Calculations on Mn2CoNi [C2/m] with r2SCAN yield a formation enthalpy of 0.32 eV/atom.
With PET-OMat-S (machine-learned potential), we obtain for intermetallic YRhAu2(100) surface [I4/mmm, #139] (8.0 Å thick film) a surface energy σ of 1.40 J/m2.
With r2SCAN, we obtain for intermetallic Co2PtNi2Al5(101) surface [P4/mmm, #123] (5.5 Å thick film) a magnetic moment per atom of 0.25 μB per atom.
With BLYP, we obtain for HfZr2O [C2] (remark: doubtful: it includes the strain energy of another functional's geometry) a formation enthalpy of -1.38 eV/atom.
Calculations on intermetallic CoPt3Ni2(010) surface [Cmmm, #65] (11.4 Å thick film) with WC (remark: doubtful: it includes the strain energy of another functional's geometry) yield a surface energy σ of 2.66 J/m2.
Calculations on the N_O defect in silver nickel oxide (Ag2NiO2) [R-3m, #166] (12.5% N substitution) with mBEEF yield a N(E) within ~0.4 eV of EF of 0.282 states/eV per atom, a spin polarization around the Fermi energy of 66.49 % and a maximum spin magnetic moment on a single atom of 1.174 μ_B.
With PBEsol, we obtain for intermetallic AgCu4(001) surface [C2/m, #12] (4.1 Å thick film) a surface energy σ of 1.87 J/m2.
With HSE06, we obtain for Re substituting for Mn in BaMnRhP2 [I-4m2] (1 in 5) a N(E) within ~0.4 eV of EF of 0.325 states/eV per atom.
With PBEsol, we obtain for intermetallic RhCu4Al5 [P4/m, #83] a formation enthalpy of -0.40 eV/atom.
With MS2, we obtain for magnesium aluminum indium telluride (MgAlInTe4) [Ama2, #40] (remark: doubtful: it includes the strain energy of another functional's geometry) a formation enthalpy of -0.54 eV/atom.
Calculations on the (110) surface of RuSn4 [Ccce] (11.0 Å film) with optB86b-vdW yield a N(E) within ~0.2 eV of EF of 0.569 states/eV per atom.
Calculations on the (11-20) surface of TaFeGe [P63mc] (8.1 Å film) with PBEsol (remark: doubtful) yield a N(E) within ~0.2 eV of EF of 0.808 states/eV per atom, a spin polarization around the Fermi energy of 7.75 % and a maximum spin magnetic moment on a single atom of 2.085 μ_B.
With r2SCAN, we obtain for a (110)-oriented surface of potassium mercury thallium telluride (KHgTlTe) [F-43m, #216] (5.7 Å thick film) (remark: doubtful: the cells may differ in a second way, such as a distortion that only some of them made, so their differences needn't come from the stated change) a conduction band minimum below the vacuum level of 2.28 eV.
With LDA, we obtain for a neutral Si vacancy (site 7 of 8) in SnSi8C [Cm] (30-atom cell, from the pure elements) (remark: doubtful: it includes the strain energy of another functional's geometry) a defect formation energy of 1.00 eV.
With HSE06+D3(BJ), we obtain for the I_S defect (site 2 of 3) in Re2S3Te [P-1, #2] (site fraction 1/18) a calculated E_gap (HOMO-LUMO) of 0.795 eV, a total magnetic moment per cell of 1 μ_B and a maximum spin magnetic moment on a single atom of 0.539 μ_B.
With PBEsol, we obtain for a neutral Tl-on-Zr antisite in TlCdZrF7 [Cmcm] (40-atom cell) a total magnetic moment per cell of 0.979 μ_B and a maximum spin magnetic moment on a single atom of 0.171 μ_B.
With PBEsol, we obtain for the Hg_Al defect in intermetallic TiNbMoAl [P4mm, #99] (site fraction 1/8) a substitutional energy of 0.85 eV.
Calculations on the Sb_Be defect in orthorhombic BeSiN2 (site fraction 1/8) with r2SCAN+D3(BJ) yield a calculated largest energy gap near the Fermi level of 2.150 eV and a calculated E_gap (HOMO-LUMO) of 0.346 eV.
With WC, we obtain for the Cu_Co defect in intermetallic Ru5Co [P-3m1, #164] (25% Cu substitution) a N(E) within ~0.4 eV of EF of 0.894 states/eV per atom, a spin polarization around the Fermi energy of -2.77 % and a maximum spin magnetic moment on a single atom of 1.298 μ_B.
Calculations on Nb2WGe6 [C222] with PBEsol yield a V/N of 15.5 Å³/atom.
Calculations on scandium vanadium oxide (Sc3VO6) [R-3, #148] with OFR2 (remark: doubtful: it includes the strain energy of another functional's geometry) yield a formation enthalpy of -3.36 eV/atom.
With PBEsol, we obtain for the neutral V_Mn defect in ytterbium manganese antimonide (YbMnSb2) [P4/nmm, #129] (supercell of 32 atoms) an average nearest-neighbor outward relaxation at the defect site of -0.035 Å and a largest displacement of a host atom of 0.224 Å.
Calculations on the (001) surface of Sn2GeSi [P21/m] (14.0 Å film, hydrogen-capped) with r2SCAN yield a conduction band minimum below the vacuum level of 3.99 eV.
Calculations on the neutral Ni_Ti defect in titanium nickel silicide (TiNiSi4) [C2/m, #12] (supercell of 36 atoms) with r2SCAN yield a N(E) within ~0.4 eV of EF of 0.331 states/eV per atom.
With r2SCAN, we obtain for the Sn_Ni defect in intermetallic FePt2Ni [P4/mmm, #123] (site fraction 1/8) a substitutional energy of 0.22 eV.
Calculations on the Ag_Cu defect in stannite-type Cu2MnGeSe4 (site fraction 1/8) with HSE06 yield a total magnetic moment per cell of 20 μ_B and a maximum spin magnetic moment on a single atom of 4.423 μ_B.
With MS1, we obtain for intermetallic Hf2Pt2GaBi(110) surface [I-42d, #122] (4.5 Å thick film) (remark: doubtful: it includes the strain energy of another functional's geometry) a surface energy σ of 1.60 J/m2.
With vdW-DF3-opt1, we obtain for the Cd_Zn defect (next to 2 Pt and 1 Zn) in intermetallic Y2PtZn3 [Pmm2, #25] (site fraction 1/24) a N(E) within ~0.4 eV of EF of 0.647 states/eV per atom.
Calculations on the (0001) surface of PdAu12In6 [R-3] (8.0 Å film) with optB86b-vdW (remark: doubtful) yield a N(E) within ~0.2 eV of EF of 0.277 states/eV per atom.
Calculations on a 2D form of OsO2Cl2 [I4/mmm, #139] (2-layer-thick film) with r2SCAN+D3(BJ)-ATM (remark: doubtful) yield an E_vac − EF of 7.05 eV.
Calculations on the (100) surface of MnAu2Ag [I-4m2] (8.0 Å film) with TASK yield an E_vac − EF of 3.99 eV.
Calculations on the Al_Mn defect in a sheet of calcium manganese chloride (CaMnCl4) (site fraction 1/6) with HSE06 yield a VBM depth below vacuum of 3.22 eV.